Simulation summary

## bare Ru(0001), tricarbonyl(trimethylenemethane)ruthenium adsorbed on a full inhibitor layer of butylphosphonic acid (bound by BuPO3H2 → PC4H10O3* + ½ H2; 5.7 per nm²), 1.57 nm² cell, gas at 10 Pa
transition-state theory on optB88-vdW//r2SCAN+rVV10 results
remark: not checked against measurements; the reference layer relaxed to a lower form; with estimated vibrations
log₁₀ of the equilibrium fractional surface coverage of the undissociated molecule at 250 °C, reactions excluded: -8.3

## neutral Al atom interacting with a neutral Sb atom in vacuum, energy: CM frame, scattering: classical, potential: repulsive part, state: lowest found
scalar-relativistic MP2 results
remark: not checked against measurements
σ_m at 100 eV: 3.86 Å²
σ_m at 300 eV: 2.33 Å²
σ_m at 1000 eV: 1.20 Å²

## monoclinic ordered Hf₀.₅Zr₀.₅O₂ [Pc], oxygen–silicon complex (Oᵢ–Si_Hf), polar orthorhombic phase, Hf and Zr in alternate (001) planes, charge -2, on the O site with 2 Hf at 2.04 to 2.13 Å and 1 Zr at 2.17 Å and the O site with 2 Zr at 2.03 to 2.16 Å and 1 Hf at 2.13 Å, atom: Si with 4 O at 1.66 to 1.70 Å, part of the defect
DFT-r2SCAN results
ground-state Bader charge of Si: 3.17 e

## α-cristobalite SiO2(101) with 4.9 single silanols per nm², surface O atom (bonded to Si, and to Si of the adsorbate; 0.4 Å below the adsorbate-free surface's top heavy atom) beside the adsorbed product of the step O-SiCl3* + H2O → O-SiCl2(OH)* + HCl (earlier: SiCl4 binds at O-H and loses Cl as HCl), coverage 0.61 per nm²
r2SCAN+rVV10 results
remark: the product may have lower forms
O–Si bond length: 1.61 Å
O–Si(ads) bond length: 1.60 Å

## Hf₀.₅Zr₀.₅O₂, polar orthorhombic phase (Pca21), (111) film, -3% biaxial strain, one Hf₁₆Zr₁₆O₆₄ SQS
r2SCAN+rVV10 results
cell volume normalized per cation site: 32.33 Å³
average anion off-centering along the polar direction, relative to the fluorite sites: 0.305 Å
mean in-plane stress (tensile positive): -13.9 GPa

## monoclinic hafnium(IV) oxide, nitrogen interstitial, total spin moment of 1 μB in the +2 charge state and 0 μB in the +1 charge state
DFT-r2SCAN results
remark: this method missed its lab check
(+1/+2) level relative to the valence band maximum: 1.18 eV
(+1/+2) level's depth below the conduction band minimum: 3.41 eV

## 2H-tungsten(IV) sulfide, hydrogen interstitial, 2H polytype, at the measured lattice, charge -1, atom: W with 6 S at 2.37 to 2.71 Å, 4.2 Å from the defect
PBEsol ΔSCF on r2SCAN geometries results
remark: such values missed their lab check, which had only other elements
W 4f binding energy shift with respect to the pristine bulk: -0.97 eV

## gas-phase ligand exchange Ni(EtCp)2 + AlH3 → NiH(EtCp) + AlH2(EtCp)
ωB97X-D3(BJ) results
d(Ni–H) of the new bond in the first product: 1.54 Å
MBO of the newly formed Ni–H bond in product 1: 0.95
Hirshfeld atomic charge of nickel in product 1: 0.20 e
length of the newly formed Al–C bond in the second product: 2.22 Å
Mayer bond order of the new Al-C bond in the second product: 1.87
charge on the aluminum centre in the second product by Hirshfeld partitioning: 0.39 e

## lone Mn atom on a substrate-free h-BN monolayer having a single vacancy at an N site, where the adatom comes to rest after approaching the upper face
r2SCAN+rVV10 results
remark: this method missed its lab check
signed height from the midplane of the layer, positive above: 1.52 Å

## a-InGaZnO (In:Ga:Zn = 4:2:3), O atom (bonded to 2 In, 1 Ga and 1 Zn; to 2 In, 2 Ga and 1 Zn without the defect; 2.37 Å from the defect) at an O vacancy (charge +2; the missing O was bonded to 2 In and 1 Ga; nearest metals In at 2.3 Å, In at 2.3 Å, Ga at 2.4 Å, Zn at 2.6 Å and Zn at 3.4 Å)
DFT-r2SCAN results
remark: such values missed their lab check; a learned potential made the glass
nuclear quadrupole coupling constant C_Q of ¹⁷O: -3.14 MHz
quadrupolar asymmetry parameter η_Q: 0.62

## Ge(100)-(2×1), with one OH and one H on each dimer, and every OH on the same side of the row, band of the N-C stretch of CH3 bonded to N (mixed with the skeletal bend at Hf bonded to three N and O; N-C stretch of CH2 bonded to C and N; the higher in wavenumber of 2 such; 3 modes per cell) at the reacting site after the step O-H* + Hf(NEtMe)4 → O-Hf(NEtMe)3* + HNEtMe, 1.3 nm² cell
DFT-PBEsol results
remark: not checked against measurements; the product may have lower forms
infrared intensity per cell for polarization perpendicular to the surface: 34 km/mol

## B-diniobium pentoxide [C2/c], aluminum-for-niobium substitution, growth conditions chosen to minimise the dopant's formation energy, chemical potentials of -6.78 eV (Al) and -7.36 eV (Nb) referenced to the elements
r2SCAN with HSE06 band edges results
remark: not checked against measurements
E_f(q = 0, E_F = E_VBM): 4.02 eV
E_f(q = -1, E_F = E_VBM): 5.10 eV
E_f(q = -2, E_F = E_VBM): 6.27 eV
formation energy (E_F = E_g/2): 2.21 eV